Within LAK on r²SCAN geometries, an O atom (bonded to 1 In and 3 Zn at 1.92 to 2.14 Å) in non-crystalline In–Ga–Zn oxide with [In]:[Ga]:[Zn] = 3:1:2 (defect-free, melt-quenched sample 3) (remark: such values missed their lab check; a learned potential made the glass) is found to have a nuclear quadrupole coupling constant C_Q of ¹⁷O of 1.81 MHz.
substitutional N on the O site plus added F near the a-SiO2/a-InGaZnO4 heterointerface (interface model 2) (within non-crystalline InGaZnO4, 3.5 Å from interface no. 1) was studied in r2SCAN (remark: one site in one model; shallow levels aren't counted; includes a wider rearrangement of the stack), where its thermodynamically stable charge state with EF at the valence band maximum of amorphous InGaZnO4 equals 4 e and its charge state of lowest formation energy at the conduction band minimum of amorphous InGaZnO4 equals -2 e.
A Zn atom (bonded to 4 O; 3.12 Å from the defect) at an O vacancy (charge +2; the missing O was bonded to 1 In and 3 Zn; nearest metals In at 2.0 Å, Zn at 2.0 Å, Zn at 2.3 Å, Zn at 3.1 Å and Zn at 3.2 Å) in reduced-density amorphous InGaZnO4 (ρ = 4.75 g cm⁻³) was studied in r2SCAN (remark: such values missed their lab check; a learned potential made the glass), where its zinc-67 quadrupolar coupling C_Q equals 7.9 MHz and its ηQ equals 0.77.
Within r²SCAN+rVV10, zincblende Ga0.75Sc0.25N doped with O on 6.25% of anion sites and compensated by vacancies on 2.08% of cation sites (unstressed, disorder represented by a single Ga35Sc12N45O3 quasirandom cell) (remark: not checked against measurements) is found to have an a-axis length of 4.583 Å.
Within r2SCAN, Si (Fd-3m) with N on 0.781% of the Si sites (3.9×10²⁰ cm⁻³) (periodic array of neutral dopants, at the undoped r2SCAN lattice, site symmetry 3m, no spin-orbit coupling) (remark: not checked against measurements; another form is close in energy, and other methods may prefer it) is found to have a ΔE_VBM (doped − undoped, lowest sublevel, maj. spin) of -0.032 eV, a spectral weight of the lowest component of the split valence band maximum in the majority-spin channel of 63 %, an energy of the second-lowest majority-spin VBM-derived level relative to the undoped VBM of 0.042 eV and a majority-spin spectral weight of the second-lowest level of the split valence band edge of 30 %.
a Si dangling bond (backed by two O and one Si) with As in place of the Si near the interface of SiO2 on Si(110) (within non-crystalline SiO2, 1.4 Å from interface no. 1) was studied in HSE06 (remark: one site in one model; not checked against measurements), where its passivation reaction energy (negative if exothermic) exchanging atoms with grey As and Si (Fermi level at mid-gap of Si) equals 1.23 eV.
One impact of a neutral 50 eV Ne atom on monoclinic-phase HfO2(-111) without adsorbates (incident along the normal, aimed at a point 0.1 Å from the highest Hf atom, on a line that passes 1.69 Å from O at the top and 0.10 Å from Hf 0.9 Å below the top, slab at 0 K) was studied in r2SCAN (remark: not checked against measurements; the pseudopotentials make the closest collision's repulsion too high; one trajectory, not a mean; too near zero to tell its sign), where its energy of the relaxed post-impact slab and all outgoing species at rest, relative to the initial slab plus the isolated projectile equals 0.11 eV.
amorphous gallium zinc oxide (1:5 Ga:Zn) with one O replaced by N (O site, host d(O–Zn) = 1.93, 1.95, 1.95, 2.02 Å, EF = E_CBM, μ = ½E(N2) and ½E(O2)) was studied in HSE06 (remark: a learned potential made the glass; not checked against measurements, and a related check on crystals missed; a single hole may be bound too weakly; one site in one model), where its formation energy of the defect in the 0 charge state equals 4.74 eV.
Fd-3m Si with [Bi_Si] = 1.5×10²¹ cm⁻³ (3.12% of lattice sites) (periodic neutral impurities, r2SCAN lattice of the undoped host, spin-orbit coupling neglected) was studied in HSE06 on r²SCAN geometries (remark: not checked against measurements), where its height of the Fermi level above the conduction band bottom equals 0.402 eV.
the reaction Mo((CH3)3CN)2(N(CH3)2)2* → Mo((CH3)3CN)2(CH3NCH2)(N(CH3)2)* + H* on Mo(110) precovered with 11.4 Si per nm² (periodic surface cell of 1.75 square nanometres) was studied in harmonic transition-state theory on optB88-vdW//rev-vdW-DF2 (remark: the same calculation in rev-vdW-DF2 missed its lab check on clean surfaces' barriers; the surface itself rearranges; the barrier may be too high, as the path starts above the reactants' lowest state; may be too fast, as any rise to the separated fragments isn't counted), where its log10 k_fwd (s⁻¹) at 200 °C equals 3.0, its log10 k_fwd (s⁻¹) at 300 °C equals 4.9 and its log10 k_fwd (s⁻¹) at 400 °C equals 6.2.
Within r2SCAN, a defect pair of Cl replacing S and a missing S atom in 2H-WS2 (space group P63/mmc) (2H polytype, at the measured lattice, charge +1, atom: W with 4 S at 2.39 Å and 1 Cl at 2.43 Å, 2.4 Å from the defect) is found to have a QTAIM atomic charge of W in the ground state of 1.14 e and a defect-induced change in the Bader charge on tungsten of -0.22 e.
An O atom (bonded to 2 Ga and 2 Zn; 3.55 Å from the defect) at interstitial H (charge +1; as a hydroxyl; nearest metals Ga at 2.4 Å, Ga at 2.5 Å, Zn at 2.8 Å, Zn at 2.9 Å and Zn at 3.3 Å) in amorphous Ga-Zn oxide (Ga:Zn = 2:1) was studied in LAK on r²SCAN geometries (remark: such values missed their lab check; a learned potential made the glass; includes a lasting rearrangement of the glass), where its nuclear quadrupole coupling constant C_Q of ¹⁷O equals 2.69 MHz.
Within HSE06 ΔSCF on r²SCAN geometries, an In atom (neighbours O at 2.07, 2.14, 2.14, 2.18 and 2.22 Å; nearest metal Zn at 3.04 Å) in non-crystalline In–Ga–Zn oxide with [In]:[Ga]:[Zn] = 1:3:6 (defect-free, melt-quenched sample 3) (remark: not checked against measurements; a learned potential made the glass) is found to have an In 3d core-level binding energy shift relative to the In average in the defect-free film of 0.19 eV.
the [1-10] symmetric tilt Σ33(554) GB in body-centred cubic Nb was studied in r2SCAN (remark: not checked against measurements), where its separation energy per unit area with respect to the crystal's relaxed free surfaces equals 3.79 J/m² and its perfect-crystal cleavage energy for the planes of the boundary equals 5.05 J/m².
Within r²SCAN (VASP), Fe_In at the ISF on the (111) plane in InP (space group F-43m) (defect charge 0, its bulk site taken as zero) (remark: not checked against measurements) is found to have a segregation energy in a hexagonally stacked layer 0.4 Å from the fault centre towards the cation face of 0.003 eV, a site energy at 3.0 Å from the fault center toward the anion face (hexagonal stacking) of -0.003 eV, a site energy ΔE in a cubic stacking environment, 3.9 Å from the centre of the planar defect towards the cation-terminated face of 0.007 eV and a site energy ΔE in a cubic stacking environment, 10.7 Å from the centre of the planar defect towards the cation-terminated face of 0.001 eV.
Al(CH2CHCH2)Cl2 on Al/Ir-terminated IrAl(110) was studied in detailed balance with unit sticking on r²SCAN+rVV10//rev-vdW-DF2 (remark: the same calculation in rev-vdW-DF2 missed its lab check on binding energies), where its log10 of the thermal desorption rate constant k_des in s⁻¹ at 200 °C equals -14.9, its log10 of the thermal desorption rate constant k_des in s⁻¹ at 300 °C equals -9.0 and its log10 of the thermal desorption rate constant k_des in s⁻¹ at 400 °C equals -4.8.
Within r2SCAN, F at an interstitial site in amorphous In-Ga-Zn oxide (In:Ga:Zn = 4:1:1 at. ratio) (charge -1, as a fluoride ion, with F bonded to In at 2.16 Å, In at 2.27 Å, Zn at 2.41 Å) (remark: a learned potential made the glass) is found to have a wavenumber of the highest harmonic normal mode of the defect in a frozen host of 382 cm⁻¹ and a Bader charge on that F atom of -0.81 e.
An O atom (of a hydroxyl; neighbours Ga at 1.92 Å (which has 4 O), Ga at 2.17 Å (4 O); H at 0.974 Å; 0.97 Å from the defect) at interstitial H (charge -1; as a hydroxyl; nearest metals Ga at 2.3 Å, Zn at 2.4 Å, Ga at 2.5 Å, Ga at 2.6 Å and Ga at 2.7 Å) in amorphous Ga-Zn oxide (Ga:Zn = 5:1) was studied in r²SCAN ΔSCF (remark: a learned potential made the glass; metals trap two of the electrons, and in HSE06 such forms are almost never as stable as charge +1; includes a lasting rearrangement of the glass; without the cell's charged background, about 0.2 eV higher per unit of positive charge), where its O 1s core-level binding energy shift relative to the O average in the defect-free film equals 1.56 eV.
the second intermediate in the aqueous cleavage of the Si-Si bond of SiH2(OH)-Si(SiH3)3 (a cluster model of silicon) by HF2⁻ (3 further explicit waters, etchant at 1 mol/L, associative path; at this point: with the bond broken and a new group on the center) was studied in ωB97M-V/SMD//B3LYP-D4, where its q_IAO(central Si) equals 1.44 e, its IAO charge q(Si) of the leaving atom equals -0.52 e and its WBI of the newly formed Si–F bond equals 0.61.
Within HSE06 on r²SCAN geometries, an O atom (bonded to 1 In, 2 Ga and 1 Zn; 2.58 Å from the defect) at an O vacancy holding one H (charge +1; as H on metal; the missing O was bonded to 1 In and 3 Ga; nearest metals Ga at 1.6 Å, Ga at 2.3 Å, In at 2.4 Å, Ga at 2.5 Å and Ga at 3.1 Å) in non-crystalline In–Ga–Zn oxide with [In]:[Ga]:[Zn] = 1:3:2 (remark: such values missed their lab check; a learned potential made the glass) is found to have a nuclear quadrupole coupling constant C_Q of ¹⁷O of 2.94 MHz.
Within DD-PBE0 on HSE06 geometries, a defect pair of interstitial O and interstitial O in β-Ga2O3 (space group C2/m) (charge state -1, total spin 1/2, approximate point group Ci (-1)) (remark: this charge is never the stable one) is found to have a net spin magnetization summed over all Ga sites of -0.01 electrons and a net spin magnetization summed over all O sites of 1.01 electrons.
Within optB88-vdW//rev-vdW-DF2, the CHCOH/Ru(10-11) adsorption system (remark: the same calculation in rev-vdW-DF2 missed its lab check on binding energies) is found to have an adsorption free energy in the harmonic approximation at 200 °C and 10 Pa of -2.52 eV, an adsorption free energy in the harmonic approximation at 300 °C and 10 Pa of -2.24 eV and an adsorption free energy in the harmonic approximation at 400 °C and 10 Pa of -1.97 eV.
the reaction Ru(chd)(CO)3(g) + 3 [AlH(CH3)2]2(g) → RuAl6(s) + chd(g) + 3 CO(g) + 6 CH3(g) + 6 CH4(g) (chd: 1,3-cyclohexadiene) was studied in RPBE//rev-vdW-DF2 (remark: this method missed its lab check, putting depositions too far uphill), where its reaction energy (electronic) equals 7.62 eV, its ΔrG at 200 °C, pi = 1 bar for every gas equals -0.05 eV, its ΔrG at 300 °C, pi = 1 bar for every gas equals -1.56 eV and its ΔrG at 400 °C, pi = 1 bar for every gas equals -3.04 eV.
Er on Sn's site in rutile SnO2 (space group P42/mnm) (charge -1, no free-carrier scattering, 1e20 defects/cm³, averaged over directions) was studied in PBEsol (partly with r²SCAN force constants) + T-matrix and Boltzmann transport (remark: the same calculation in r2SCAN missed its lab check on dopants that give free carriers), where its lattice thermal conductivity at 300 K with defect scattering from the mass difference only equals 36.0 W/(m K).